amorphous Si3N4 with 4.3 NH2 and 4.3 NH per nm², reaction N-H* + Hf(MeCp)2Me2 → N-Hf(MeCp)Me2* + MeCpH (Hf(MeCp)2Me2 = dimethylbis(methylcyclopentadienyl)hafnium), 2.33 nm² cell, gas at 10 Pa
functional: transition-state theory on optB88-vdW//r2SCAN+rVV10
remark: r2SCAN+rVV10 missed its lab check on sticking probabilities; its edge-sharing tetrahedra may be unusually reactive; one patch of a glass that a learned potential made; the slab has a lower form; with estimated vibrations
lg(r_net / s⁻¹) per site, competing pathways excluded, T = 150 °C: -12.7
lg(r_net / s⁻¹) per site, competing pathways excluded, T = 250 °C: -10.9
lg(r_net / s⁻¹) per site, competing pathways excluded, T = 350 °C: -9.7
lg(r_net / s⁻¹) per site, competing pathways excluded, T = 450 °C: -8.8

amorphous SiO2 with 4.1 OH per nm², reaction O-H* + MoOCl4 → O-MoOCl3* + HCl at a full inhibitor layer of acetic acid (bound by AcOH + OH* → C2H3O2* + H2O; 3.4 per nm²), 1.45 nm² cell, gas at 10 Pa
functional: transition-state theory on optB88-vdW//r2SCAN+rVV10
remark: not checked against measurements; an unconfirmed saddle; one patch of a glass that a learned potential made; the separated products may be too high; the slab has a lower form; with estimated vibrations
lg(r_net / s⁻¹) per site, competing pathways excluded, T = 250 °C: -13.8
lg(r_net / s⁻¹) per site, competing pathways excluded, T = 400 °C: -10.9
lg(r_net / s⁻¹) per site, competing pathways excluded, T = 550 °C: -9.1

bare W(110) surface, reaction HfCp(NMe2)3 → C11H22HfN3* + H* (by C-H scission; HfCp(NMe2)3 = (cyclopentadienyl)tris(dimethylamido)hafnium) at a full inhibitor layer of butyl(dimethylamino)dimethylsilane (bound by SiMe2(nBu)(NMe2) → SiC8H20N* + ½ H2; 2.0 per nm²), less one molecule per cell,, supercell area 1.48 nm², p_gas = 10 Pa
functional: transition-state theory on optB88-vdW//r2SCAN+rVV10
remark: not checked against measurements; assumes that the H is carried off; from a constrained structure, not a true saddle; the top may be a constrained point on the way into the layer; with estimated vibrations
lg(r_net / s⁻¹) per site, competing pathways excluded, T = 150 °C: 3.7
lg(r_net / s⁻¹) per site, competing pathways excluded, T = 250 °C: 1.7
lg(r_net / s⁻¹) per site, competing pathways excluded, T = 350 °C: 0.4

bare Ru(0001), reaction Ru(C6H6)(chd) → Ru(chd)* + C6H6* (Ru(C6H6)(chd) = (benzene)(1,3-cyclohexadiene)ruthenium) at a full inhibitor layer of (dimethylamino)trimethylsilane (bound by SiMe3(NMe2) → SiC5H14N* + ½ H2; 1.9 per nm²), 1.57 nm² cell, gas at 10 Pa
functional: transition-state theory on rev-vdW-DF2//r2SCAN+rVV10
remark: not checked against measurements; from a constrained structure, not a true saddle; the inhibitors move aside, over an unknown barrier; the product can fall back, so it assumes a further step that takes 1 s; the top may be a constrained point on the way into the layer; with estimated vibrations
lg(r_net / s⁻¹) per site, competing pathways excluded, T = 150 °C: -3.4
lg(r_net / s⁻¹) per site, competing pathways excluded, T = 250 °C: -5.4
lg(r_net / s⁻¹) per site, competing pathways excluded, T = 350 °C: -6.8

amorphous Al2O3 with 7.2 OH per nm², reaction [C4H10O3P]* + Ru(tmm)(CO)3 → [C4H10O3P]Ru(tmm)(CO)2* + CO (Ru(tmm)(CO)3 = tricarbonyl(trimethylenemethane)ruthenium) at a full inhibitor layer of butylphosphonic acid (bound by BuPO3H2 + OH* → PC4H10O3* + H2O; 5.4 per nm²), less one molecule per cell,, 1.11 nm² cell, gas at 10 Pa
functional: transition-state theory on optB88-vdW//r2SCAN+rVV10
remark: not checked against measurements; one patch of a glass that a learned potential made; the reference layer relaxed to a lower form; the slab has a lower form; with estimated vibrations
lg(r_net / s⁻¹) per site, competing pathways excluded, T = 150 °C: -11.9
lg(r_net / s⁻¹) per site, competing pathways excluded, T = 250 °C: -9.8
lg(r_net / s⁻¹) per site, competing pathways excluded, T = 350 °C: -8.4

OH-terminated amorphous HfO2 (6.7 OH nm⁻²), reaction O-H* + Hf(NMe2)4 → O-Hf(NMe2)3* + HNMe2 (Hf(NMe2)4 = tetrakis(dimethylamido)hafnium) at a full inhibitor layer of hexanethiol (bound by HexSH + OH* → C6H13S* + H2O; 4.2 per nm²), less one molecule per cell,, supercell area 1.19 nm², p_gas = 10 Pa
functional: transition-state theory on optB88-vdW//r2SCAN+rVV10
remark: not checked against measurements; an unconfirmed saddle; one patch of a glass that a learned potential made; the separated products may be too high; with estimated vibrations
lg(r_net / s⁻¹) per site, competing pathways excluded, T = 150 °C: -9.1
lg(r_net / s⁻¹) per site, competing pathways excluded, T = 250 °C: -8.7
lg(r_net / s⁻¹) per site, competing pathways excluded, T = 350 °C: -8.5

bare Cu(111) surface, reaction C4H10O3P* → C4H9* + HO3P* at a full inhibitor layer of butylphosphonic acid (bound by BuPO3H2 → PC4H10O3* + ½ H2; 5.4 per nm²), in-plane cell area 1.48 nm²
functional: transition-state theory on optB88-vdW//r2SCAN+rVV10
remark: r2SCAN+rVV10 missed its lab check on layers' densities and losses; a higher saddle may lie on the way; a surface atom is also pulled from its site; faster ways of decomposing weren't searched; other bonds change too; the product can fall back, so it assumes a further step that takes 1 s; the products may lie far above their lowest places; with estimated vibrations
lg(r_net / s⁻¹) per site, competing pathways excluded, T = 150 °C: -28.9
lg(r_net / s⁻¹) per site, competing pathways excluded, T = 250 °C: -23.4
lg(r_net / s⁻¹) per site, competing pathways excluded, T = 350 °C: -19.6
lg(r_net / s⁻¹) per site, competing pathways excluded, T = 450 °C: -16.9

bare Mo(110), reaction Mo(CO)6 → Mo(CO)5* + CO* at a full inhibitor layer of butanal (bound by butanal → C4H7O* + ½ H2; 5.9 per nm²), less one molecule per cell,, 1.54 nm² cell, gas at 10 Pa
functional: transition-state theory on r2SCAN+rVV10
remark: not checked against measurements; with estimated vibrations
lg(r_net / s⁻¹) per site, competing pathways excluded, T = 150 °C: -18.1
lg(r_net / s⁻¹) per site, competing pathways excluded, T = 250 °C: -15.3
lg(r_net / s⁻¹) per site, competing pathways excluded, T = 350 °C: -13.4